According to r2SCAN meta-GGA, a 2D sheet of Cu$_2$WS$_4$ (uniaxial strain ε$_{yy}$ = +4%, y in-plane and ⊥ shortest lattice vector) has a directional harmonic mean hole mass ⟨1/m$_h$*⟩⁻¹ of 0.603 mₑ, an elastic strain energy of 10.36 meV/atom and a σ$_{2D}$ (uniaxial, tensile positive) of 1.960 N/m. At the DFT-LDA level, rock-salt AgCl in Fm-3m shows a directional harmonic mean hole mass ⟨1/m$_h$*⟩⁻¹ of 0.577 mₑ. According to DFT (PBE), TiSiO$_4$ in Pnc2, #30 has a directional harmonic mean hole mass ⟨1/m$_h$*⟩⁻¹ of 1.476 mₑ, an isotropic shear modulus μ (Hill approximation) of 112.5 GPa and an E$_{Hill}$ of 292.7 GPa. According to WC, PbSi$_9$ in I-4, #82 has a directional harmonic mean hole mass ⟨1/m$_h$*⟩⁻¹ of 0.202 mₑ.